crystal & space group & case & functional & remark & result \\
\hline
δ-TiN & - & palladium at the titanium position, 12.5% Pd & PBEsol & - & DOS within ~0.4 eV of E$_{F}$ 0.562 states/eV per atom \\
HfSc$_{4}$Y & Amm2, No. 38 & tantalum at the yttrium position, 1 in 6 & r2SCAN+SOC & - & DOS within ~0.4 eV of E$_{F}$ 1.387 states/eV per atom \\
Co$_{3}$Mn & R$\bar{3}$m, No. 166 & - & r2SCAN+SOC & - & DOS within ~0.4 eV of E$_{F}$ 1.095 states/eV per atom; largest single-atom μ$_{orb}$ (magnitude) 0.073 μ_B \\
PdTe$_{2}$ & P$\bar{3}$m1, No. 164 & - & MVS & - & DOS within ~0.4 eV of E$_{F}$ 0.459 states/eV per atom \\
Pt2Te3 & R-3m & Cd substituting for Pt (next to 3 Pt and 3 Te), 1 in 16 & mBEEF & - & DOS within ~0.4 eV of E$_{F}$ 0.340 states/eV per atom \\
Au4Cu2LiZn2 & C2/m & - & PBEsol & - & DOS within ~0.4 eV of E$_{F}$ 0.264 states/eV per atom; maximum phonon frequency at Γ (simulation cell) 417.2 cm-1; enthalpy of mixing ΔH$_{mix}$ from the C2/m end members Au$_{4}$Cu$_{2}$Zn$_{3}$ and Au$_{4}$Cu$_{2}$Li$_{3}$ -9.761 meV atom⁻¹ \\
V$_{3}$B$_{2}$ & P4/mbm, No. 127 & - & r2SCAN+SOC & - & DOS within ~0.4 eV of E$_{F}$ 0.368 states/eV per atom \\
Ni$_{2}$Si & Pmmn, No. 59 & neutral nickel vacancy (12-fold site), 36-atom cell & HSE03 & - & DOS within ~0.4 eV of E$_{F}$ 0.273 states/eV per atom \\
Ni$_{4}$PtCo$_{2}$Fe & Pmmm, No. 47 & - & r2SCAN & - & DOS within ~0.4 eV of E$_{F}$ 0.733 states/eV per atom; spin polarization around the Fermi energy -63.05 %; maximum site-projected spin moment 3.051 μ_B \\
Ta4InC2P & P-6m2 & neutral Ta vacancy (site 2 of 2), 32-atom cell & r2SCAN & - & DOS within ~0.4 eV of E$_{F}$ 0.328 states/eV per atom \\
BAl$_{3}$Sb$_{2}$As$_{2}$ & Cmm2, No. 35 & - & PBEsol & - & DOS within ~0.4 eV of E$_{F}$ 0.062 states/eV per atom \\
Sr2Ni3RuGe4 & C222 & - & SOGGA & - & DOS within ~0.4 eV of E$_{F}$ 0.553 states/eV per atom \\
Ti5Nb4 & Fmmm & - & MS-B86bl & - & DOS within ~0.4 eV of E$_{F}$ 1.633 states/eV per atom \\
Y2CoNiB2N2 & P-4m2 & neutral Y vacancy, 32-atom cell & r2SCAN & - & DOS within ~0.4 eV of E$_{F}$ 0.211 states/eV per atom \\
Sc6Rh5Ge & Immm & neutral Ge-on-Rh antisite (site 3 of 3), 24-atom cell & HSEsol & - & DOS within ~0.4 eV of E$_{F}$ 0.408 states/eV per atom \\
Cu$_{2}$AgCo$_{2}$ & R3m, No. 160 & aluminum at the copper position (next to 6 Co and 6 Cu), 1 in 14 & PBEsol & - & DOS within ~0.4 eV of E$_{F}$ 0.905 states/eV per atom; spin polarization around the Fermi energy -62.09 %; maximum site-projected spin moment 1.654 μ_B \\
Ca$_{7}$Ba$_{2}$ & P$\bar{3}$1m, No. 162 & - & r2SCAN & - & DOS within ~0.4 eV of E$_{F}$ 1.211 states/eV per atom \\
CuNi2TeO6 & R3 & - & SOGGA11 & - & DOS within ~0.4 eV of E$_{F}$ 0.694 states/eV per atom; spin polarization around the Fermi energy 1.57 %; maximum site-projected spin moment 1.445 μ_B \\
CuRuY & C2/m, No. 12 & - & HSE06 & - & DOS within ~0.4 eV of E$_{F}$ 0.451 states/eV per atom \\
Ni$_{2}$Co$_{4}$Mn & Cm, No. 8 & - & MGGAC & - & DOS within ~0.4 eV of E$_{F}$ 0.887 states/eV per atom; spin polarization around the Fermi energy -61.07 %; maximum site-projected spin moment 3.139 μ_B \\
PtPd$_{5}$Cr$_{2}$ & I4/mmm, No. 139 & - & LDA & not the ground state & DOS within ~0.4 eV of E$_{F}$ 1.138 states/eV per atom; spin polarization around the Fermi energy 58.60 %; polycrystalline shear modulus in the Voigt-Reuss-Hill approximation 100.5 GPa; Hill-averaged Young's modulus 263.7 GPa; maximum site-projected spin moment 2.508 μ_B; E$_{MCA}$ (positive: easy axis, negative: easy plane) 0.250 meV atom⁻¹ \\
ThSiSe & I4/mmm, No. 139 & - & HISS & doubtful & DOS within ~0.4 eV of E$_{F}$ 0.097 states/eV per atom \\
W$_{2}$Nb$_{2}$S$_{5}$Te$_{3}$ & Cm, No. 8 & phosphorus at the sulfur position (site 2 of 5), 1 in 10 & HSE06+D3(BJ) & doubtful: the cells may differ in a second way, such as a distortion that only some of them made, so their differences needn't come from the stated change & DOS within ~0.4 eV of E$_{F}$ 0.323 states/eV per atom \\
Zr$_{5}$Ge$_{3}$ & P6$_{3}$/mcm, No. 193 & - & r2SCAN & - & DOS within ~0.4 eV of E$_{F}$ 0.494 states/eV per atom \\